DFT results

FeLi2O3 [#5]
functional: r2SCAN+U
ΔE to next VB (same spin): 0.00 eV

PtPdTa2 [#65]
functional: r²SCAN
volume-normalised absorption cross-section of a small spherical particle in water over 400–700 nm: 16 μm²/μm³
volume-normalised absorption cross-section of a small spherical particle in water over 700–1350 nm: 4.4 μm²/μm³

AgCs2SbCl6 double perovskite [#225]
functional: r2SCAN+rVV10
incompressibility: 32 GPa

beta-CaB4O7
functional: r2SCAN shifted to the HSE06 gap
static refractive index n(0): 1.69
electronic dielectric constant: 2.87
index of refraction at 589 nm: 1.70
long-wavelength birefringence: 0.003
Δn(589 nm): 0.003
Abbe value: 100

CsCl-type ZnHo
functional: r²SCAN
stiffness matrix element C11: 100 GPa
stiffness matrix element C12: 52.8 GPa
stiffness matrix element C44: 49.6 GPa

LaAl3Br12 [P3121]
functional: r2SCAN with spin–orbit coupling
spin-orbit-induced spin splitting in the valence band: 11 meV
spin-splitting parameter α of the valence band: 0.10 eV Å
conduction-band spin splitting Δc: 0.00 meV

UY3Cs4Se8 [#166]
functional: r2SCAN+rVV10
magnitude of ms(U) with SOC: 2.53 Bohr magnetons
net spin moment μS from a spin-orbit calculation: 2.88 μB per formula unit

PdRh2Mg3 [#65]
functional: r²SCAN
remark: metallic, and in good metals electrons carry most of the heat
ratio of bulk to shear moduli (K/G): 1.98
longitudinal speed of sound: 5.33 km/s
shear wave velocity: 2.93 km/s
average sound velocity: 3.27 km/s
θ_Debye: 395 K
amorphous limit of the lattice thermal conductivity: 1.0 W/m-K

Sn3Sb2As [#139]
functional: r2SCAN+rVV10
imaginary part of the interband dielectric function at 3 eV: 7.9
imaginary part of the interband dielectric function at 5 eV: 2.3

RuNiCr2 [#123]
functional: r²SCAN
distance between the nearest chromium and nickel atoms: 2.59 Å
distance between the nearest chromium and ruthenium atoms: 2.59 Å

MoTiCa2O6 [#2]
functional: r2SCAN+U
ratio of bulk to shear moduli (K/G): 1.92
longitudinal speed of sound: 8.27 km/s
shear wave velocity: 4.58 km/s
average sound velocity: 5.11 km/s
θ_Debye: 672 K
amorphous limit of the lattice thermal conductivity: 1.9 W/m-K

MoPu3Ba4O12 [#229]
functional: r²SCAN
electron DOS effective mass: 0.92 m_0
conduction-band effective DOS at room temperature: 2.2e+19 cm^-3
energy separation to the next conduction band of the same spin: 0.05 eV
ΔE from CBM to opposite-spin CBM: 0.50 eV
effective mass of holes: 12 m_0
m*_DOS,h: 12 m_0

SnLuSbO6 [#149]
functional: r²SCAN
electric field gradient Vzz at Lu: -1.61 ×10²¹ V/m²
asymmetry parameter of the electric field gradient at Lu: 0.00
unsigned quadrupole coupling constant (QCC) of Lu: 136 MHz
frequency of the uppermost Lu NQR line: 29.1 MHz
electric field gradient Vzz at Sn: 5.91 ×10²¹ V/m²
asymmetry parameter of the electric field gradient at Sn: 0.00

Gd4Sr3O9 [#146]
functional: r²SCAN
electron effective mass: 0.66 m_0

La2SbS5Br [#62]
functional: r²SCAN
effective electron mass in the b direction: 0.092 m_0
electron effective mass me* along the a direction: 4.6 m_0
electron effective mass along the c axis: 32 m_0

Sn4GaMg3Sr2 [#115]
functional: r²SCAN
distance between the nearest magnesium and tin atoms: 2.76 Å
distance between the nearest gallium and tin atoms: 2.87 Å
distance between the nearest strontium and magnesium atoms: 3.68 Å